MACE-MPA-0 (machine-learned potential) gives TiSiO4 (Cmmm) a modulus of rigidity (Hill average) of 153.7 GPa and a modulus of elasticity (Hill average) of 382.3 GPa. GGA-PBEsol predicts that Bi substituting for Si in CoNiSi (F-43m) (1 in 8) has a substitution energy of 2.0 eV. LDA gives IrPd (No. 166) a DOS within ~0.2 eV of EF of 1.323 states/eV per atom and a ⟨vF⟩ of 4.469 10⁵ m/s. GGA-PBE gives ordered Sn0.0625Ge0.3125Si0.625 (No. 1) a directional harmonic mean hole mass ⟨1/mh*⟩⁻¹ of 0.144 m₀ and a mixing energy relative to Sn3Si5 and Ge3Si5 in the Cm structure of 11.75 meV atom⁻¹. GGA-PBE gives ScInAlN3 (No. 44) a directional harmonic mean hole mass ⟨1/mh*⟩⁻¹ of 0.491 m₀. LDA gives a sheet of GaSe (P-6m2) (3 layers) an energy of cleavage of 0.1 J/m^2. HSE06@PBE predicts that the (001) facet of alpha-cristobalite silicon(IV) oxide (8.9 Å thick film) has an ionisation energy of 9.5 eV. When SiO2 (amorphous) is measured, the ionisation energy is 9.4 eV. HSE predicts that a neutral missing oxygen atom (v_{O}) (site 4 of 5) in ordered Mg0.2Zn0.8O (No. 160) (30 atoms per supercell) has a calculated largest gap near EF of 2.206 eV and a calculated ε(lowest unoccupied) − ε(highest occupied) of 2.206 eV. When Mg0.2Zn0.8O (alloy, wurtzite, P63mc) is measured, the optical gap is 3.75 eV (film, 300 K, nominal composition, Mg fraction 0.1725 by EDX, Tauc plot of absorption). MACE-MPA-0 (machine-learned potential) gives BiSb3Se2Te4 (No. 8) a volume per atom of 33 A^3/atom. GGA-PBEsol predicts that the (0001) facet of hcp copper (8.3 Å thick film) has a work function of 5.0 eV. In the lab, Cu (phase not stated) shows a work function of 4.65 eV (clean surface in vacuum). PW91 gives the (111) facet of fcc elemental cadmium (12.6 Å thick film) a DOS within ~0.2 eV of EF of 0.355 states/eV per atom. optB88-vdW predicts that Sn2GeC (No. 115) has a DOS within ~0.4 eV of EF of 0.196 states/eV per atom. GGA-PBEsol predicts that ThCo2Sn2 (No. 129) has a DOS within ~0.2 eV of EF of 0.897 states/eV per atom, a spin polarization ratio near the Fermi energy of 2.71 % and a largest on-site spin moment of 0.673 μB. PBE+D3(BJ) predicts that a 2D sheet of romarchite (tin(II) oxide) (2L) has an average nearest-neighbor distance of 2.246 angstrom, a thickness d from the bottommost to the topmost atom of 7.176 angstrom and an average interlayer distance d of 4.822 angstrom. rSCAN gives LiCd (No. 123) (remark: doubtful: the cell and its end members may not have kept one structure) an alloy formation energy referenced to the Fm-3m phases of lithium and cadmium of -262.1 meV atom⁻¹. PBE+D3(BJ) gives K8Sb5P (Cm) a DOS within ~0.4 eV of EF of 0.316 states/eV per atom and a mixing energy relative to K4Sb3 and K4P3 in the Cmcm structure of 17.75 meV atom⁻¹. HSE gives the (010) facet of ordered Sc0.8In0.2N (No. 71) (4.5 Å thick film) an electron affinity χ of 2.2 eV. GGA-PBE gives the (10-11) facet of mitrofanovite Pt3Te4 (No. 166) (6.9 Å thick film) a work function of 4.7 eV. PW91 gives ordered W0.6Mo0.4 (No. 69) a calculated energy gap of 0.0 eV. rev-vdW-DF2 predicts that Se substituting for N (site 2 of 4) in SbBN2 (P3m1) (6.25% Se) has a DOS within ~0.4 eV of EF of 0.197 states/eV per atom. MS2 gives the (100) facet of NaAlGe (No. 129) (6.3 Å thick film) (remark: doubtful: it includes the strain energy of another functional's geometry) a surface energy of 0.7 J/m^2. GGA-PBEsol gives a neutral missing manganese atom (v_{Mn}) in lithium manganese dioxide (No. 70) (32 atoms per supercell) a total spin magnetic moment of the cell of 3 μB and a largest on-site spin moment of 3.490 μB. r²SCAN gives zinc-site lithium (Li_{Zn}) in kesterite Cu2ZnGeTe4 (1 out of 5) (remark: doubtful) a substitution energy of -0.7 eV. GGA-PBE predicts that InGaAsBi (No. 160) has a bulk modulus of 42 GPa. GGA-PBE gives the (001) facet of pyrite-type platinum diantimonide (9.8 Å thick film) a work function of 4.6 eV. HSE06@PBE predicts that the (11-20) facet of ordered In0.5Al0.5N (No. 160) (10.0 Å thick film) has an ionisation energy of 6.0 eV. WC predicts that a (001)-cut slab of RhCo2 (approximately 12 Å thick, {110} in cubic notation, with iron replacing the outermost cobalt) has a net spin moment of 1.6 μB per atom. SCAN predicts that a neutral missing aluminum atom (v_{Al}) (next to 1 Al and 3 S) in ordered AlSe0.5S0.5 (No. 187) (+1.5% biaxial epitaxial strain on (0001) (ordered-phase indexing), 32-atom simulation cell) (remark: doubtful) has a total spin magnetic moment of the cell of 1 μB. GGA-PBEsol gives ordered InSe0.5S0.5 (No. 31) (remark: doubtful) a mean high-frequency relative permittivity of 12.36 and a mean long-wavelength refractive index of 3.515. GGA-PBE gives a neutral missing scandium atom (v_{Sc}) in Sc2AlN3 (No. 71) (30 atoms per supercell) a mean radial displacement of the defect's first coordination shell (positive outward) of 0.117 angstrom and a greatest distance moved by any host atom of 0.177 angstrom. HSE06@PBE gives a 2D sheet of ZrSSe (No. 156) (3L) (remark: doubtful) an electron affinity χ of 4.7 eV. PBE+D3(BJ) gives Sc substituting for V in MoVS4 (P-6m2) (1 in 4) a substitution energy of -0.1 eV.